{"formula": "InScN2", "sg": "P3m1", "case": "under -1% of biaxial strain in the (0001) plane", "xc": "PBEsol", "a-axis lattice constant [angstrom]": 3.500, "unit cell dimension c [angstrom]": 5.531}
{"formula": "rh-indium oxide", "case": "(0001) surface, 4.8 Å film", "measured": "bulk In2O3 (corundum type, R-3c): band gap 3.0 eV (approximate)", "xc": "HSE06", "theoretical bandgap energy [eV]": 2.64}